DFT results

a trigonal C<sub>2</sub>Ta<sub>3</sub>(01-17) slab (P-3m1) was studied in r2SCAN, where its adsorption energy of F by r2SCAN equals -2.53 eV.